Computed values

Task: estimate the r2SCAN+rVV10 result for trigonal KNbCl<sub>6</sub> [P312, trigonal].
Answer: energy of formation -1.74 eV/atom

Q: What does r2SCAN+rVV10 give for double perovskite NaBa<sub>2</sub>ReO<sub>6</sub>?
A: The energy of formation is -2.61 eV/atom.